DFT results

## gas-phase reaction Pd(triaz)2 → Pd(triaz) + triaz, triaz: 1,3-diisopropyltriazenido
a collision-limit estimate on PBE0-D3(BJ) results
remark: not checked against measurements
upper bound on log10(k∞/s⁻¹) at 200 °C: -11.3
upper bound on log10(k∞/s⁻¹) at 300 °C: -5.5
upper bound on log10(k∞/s⁻¹) at 400 °C: -1.3

## the gas-phase reaction SnH3I → SnH3 + I
a collision-limit estimate on r2SCAN-D4//PBE0-D3(BJ) results
remark: not checked against measurements
upper bound on log10(k∞/s⁻¹) at 200 °C: -12.8
upper bound on log10(k∞/s⁻¹) at 300 °C: -7.8
upper bound on log10(k∞/s⁻¹) at 400 °C: -4.3

## gas-phase reaction BiH2(NCO) → BiH2 + NCO
a collision-limit estimate on ωB97M(2)//PBE0-D3(BJ) results
remark: not checked against measurements
upper bound on log10(k∞/s⁻¹) at 200 °C: -13.9
upper bound on log10(k∞/s⁻¹) at 300 °C: -8.4
upper bound on log10(k∞/s⁻¹) at 400 °C: -4.5

## gas-phase reaction SiF3(acac) → SiF3 + acac, acac: acetylacetonato
a collision-limit estimate on ωB97M-V//PBE0-D3(BJ) results
remark: not checked against measurements
upper bound on log10(k∞/s⁻¹) at 200 °C: -31.0
upper bound on log10(k∞/s⁻¹) at 300 °C: -22.0
upper bound on log10(k∞/s⁻¹) at 400 °C: -15.6

## the gas-phase reaction SiHF3 → SiHF2 + F
a collision-limit estimate on r2SCAN-D4//PBE0-D3(BJ) results
remark: not checked against measurements
upper bound on log10(k∞/s⁻¹) at 200 °C: -55.2
upper bound on log10(k∞/s⁻¹) at 300 °C: -42.5
upper bound on log10(k∞/s⁻¹) at 400 °C: -33.5

## gas-phase reaction Ti(OMe)3(SMe) → Ti(OMe)3 + SMe
a collision-limit estimate on PBE0-D3(BJ) results
remark: not checked against measurements
upper bound on log10(k∞/s⁻¹) at 200 °C: -10.2
upper bound on log10(k∞/s⁻¹) at 300 °C: -4.8
upper bound on log10(k∞/s⁻¹) at 400 °C: -1.1

## the gas-phase reaction Zr(NiPr2)(OMe)3 → Zr(OMe)3 + NiPr2
a collision-limit estimate on r2SCAN-D4//PBE0-D3(BJ) results
remark: not checked against measurements
upper bound on log10(k∞/s⁻¹) at 200 °C: -16.2
upper bound on log10(k∞/s⁻¹) at 300 °C: -9.8
upper bound on log10(k∞/s⁻¹) at 400 °C: -5.3

## the gas-phase reaction [CuMe]2 → 2 CuMe
a collision-limit estimate on ωB97M-V//PBE0-D3(BJ) results
remark: not checked against measurements; unsure, as CCSD(T) disagrees
upper bound on log10(k∞/s⁻¹) at 200 °C: 4.4
upper bound on log10(k∞/s⁻¹) at 300 °C: 6.4
upper bound on log10(k∞/s⁻¹) at 400 °C: 7.8

## gas-phase reaction CoCp(CO)(py) → CoCp(CO) + pyridine, py: pyridine
a collision-limit estimate on PBE0-D3(BJ) results
remark: not checked against measurements; a ground state's spin is unsure
upper bound on log10(k∞/s⁻¹) at 200 °C: 11.1
upper bound on log10(k∞/s⁻¹) at 300 °C: 12.3
upper bound on log10(k∞/s⁻¹) at 400 °C: 13.1

## gas-phase reaction AlCl3(thf) → AlCl3 + THF, thf: tetrahydrofuran
a collision-limit estimate on ωB97M-V//PBE0-D3(BJ) results
remark: not checked against measurements
upper bound on log10(k∞/s⁻¹) at 200 °C: 1.2
upper bound on log10(k∞/s⁻¹) at 300 °C: 4.2
upper bound on log10(k∞/s⁻¹) at 400 °C: 6.3

## gas-phase reaction Zr(CF3)Cl3 → ZrCl3 + CF3
a collision-limit estimate on ωB97M(2)//PBE0-D3(BJ) results
remark: not checked against measurements
upper bound on log10(k∞/s⁻¹) at 200 °C: -10.8
upper bound on log10(k∞/s⁻¹) at 300 °C: -5.6
upper bound on log10(k∞/s⁻¹) at 400 °C: -2.0

## the gas-phase reaction [LiF]2 → 2 LiF
a collision-limit estimate on PBE0-D3(BJ) results
remark: not checked against measurements
upper bound on log10(k∞/s⁻¹) at 200 °C: -10.9
upper bound on log10(k∞/s⁻¹) at 300 °C: -6.1
upper bound on log10(k∞/s⁻¹) at 400 °C: -2.7